Computed values

- orthorhombic YSn (space group Cmcm): HSE06 D(E) averaged from about 0.4 eV below to about 0.4 eV above EF 0.437 states/eV per atom
- tetragonal PtMn2Ni2 (space group P4/m), 1 + 1 superlattice: TPSS D(E) averaged from about 0.4 eV below to about 0.4 eV above EF 0.754 states/eV per atom, near-EF spin polarization 9.69 %, maximum local spin moment 3.662 μB
- InSn (space group P-6m2), 1 + 1 superlattice: HSE06 D(E) averaged from about 0.4 eV below to about 0.4 eV above EF 0.464 states/eV per atom
- tetragonal CoIn2 (space group P4/mmm): WC D(E) averaged from about 0.4 eV below to about 0.4 eV above EF 0.680 states/eV per atom
- tetragonal Pt2B (space group P4/mmm): GGA-PBEsol D(E) averaged from about 0.4 eV below to about 0.4 eV above EF 0.284 states/eV per atom, Voigt–Reuss–Hill shear modulus 87.16 GPa, VRH-averaged elastic modulus E 237.0 GPa, max. Γ phonon freq. (computed cell) 299.4 cm⁻¹, isotropic Poisson ratio (VRH) 0.360
- orthorhombic MoPdPt (space group Cmmm), 1 + 1 superlattice: r²SCAN D(E) averaged from about 0.4 eV below to about 0.4 eV above EF 0.723 states/eV per atom, Voigt–Reuss–Hill shear modulus 107.6 GPa, VRH-averaged elastic modulus E 281.3 GPa, isotropic Poisson ratio (VRH) 0.307, polycrystalline longitudinal sound velocity 5.148 km s⁻¹, aggregate shear-wave velocity VS 2.715 km s⁻¹
- tetragonal ZrNbVMn (space group P4/mmm), 1 + 1 superlattice: GGA-PBEsol D(E) averaged from about 0.4 eV below to about 0.4 eV above EF 0.993 states/eV per atom
- cubic Pd2AuSn (space group Fm-3m): r²SCAN D(E) averaged from about 0.4 eV below to about 0.4 eV above EF 0.382 states/eV per atom
- tetragonal CoSnPb (space group P4/mbm), 1 + 1 superlattice: HSE06 D(E) averaged from about 0.4 eV below to about 0.4 eV above EF 0.426 states/eV per atom
- orthorhombic Ca2Ir2In (space group Immm): SCAN D(E) averaged from about 0.4 eV below to about 0.4 eV above EF 0.471 states/eV per atom
- tetragonal FeCoGaGe (space group P4/nmm), 1 + 1 superlattice: BEEF-vdW D(E) averaged from about 0.4 eV below to about 0.4 eV above EF 0.568 states/eV per atom
- orthorhombic ZrCuSi (space group Pnma): TM D(E) averaged from about 0.4 eV below to about 0.4 eV above EF 0.446 states/eV per atom
- tetragonal HfZrNi2Ge4 (space group P4mm): r²SCAN D(E) averaged from about 0.4 eV below to about 0.4 eV above EF 0.601 states/eV per atom
- Pt2Mg3Ag3 (space group R-3m), 2 + 2 superlattice: r²SCAN (remark: doubtful) D(E) averaged from about 0.4 eV below to about 0.4 eV above EF 0.317 states/eV per atom
- orthorhombic Ba2CrWNi2As4 (space group C222), 2 + 2 superlattice: r²SCAN D(E) averaged from about 0.4 eV below to about 0.4 eV above EF 0.496 states/eV per atom, near-EF spin polarization 19.90 %, maximum local spin moment 3.076 μB
- orthorhombic LuGe (space group Cmcm): WC D(E) averaged from about 0.4 eV below to about 0.4 eV above EF 0.451 states/eV per atom
- Zr2Si (space group I4/mcm): LDA D(E) averaged from about 0.4 eV below to about 0.4 eV above EF 0.623 states/eV per atom
- tetragonal PtAu5 (space group P4/mmm): vdW-DF3-opt1 D(E) averaged from about 0.4 eV below to about 0.4 eV above EF 0.391 states/eV per atom
- tetragonal Ca2LiCdGa6 (space group P-4m2), 1 + 1 superlattice: OFR2 D(E) averaged from about 0.4 eV below to about 0.4 eV above EF 0.302 states/eV per atom
- tetragonal Co2Al2SiGe (space group P4mm), 1 + 1 superlattice: SOGGA11 (remark: doubtful) D(E) averaged from about 0.4 eV below to about 0.4 eV above EF 0.530 states/eV per atom, maximum local spin moment 0.342 μB
- rhombohedral MgCdSc4O2 (space group R-3m), 1 + 1 superlattice: HISS D(E) averaged from about 0.4 eV below to about 0.4 eV above EF 0.426 states/eV per atom
- tetragonal Sr2Ag2Pd2ZnGe3 (space group P-4m2), 1 + 1 superlattice: LDA D(E) averaged from about 0.4 eV below to about 0.4 eV above EF 0.440 states/eV per atom
- BaSrMg4Cu2In2 (space group P4mm), 1 + 1 superlattice: vdW-DF-cx D(E) averaged from about 0.4 eV below to about 0.4 eV above EF 0.643 states/eV per atom
- tetragonal BaLa2O2 (space group I4/mmm): BLYP D(E) averaged from about 0.4 eV below to about 0.4 eV above EF 0.986 states/eV per atom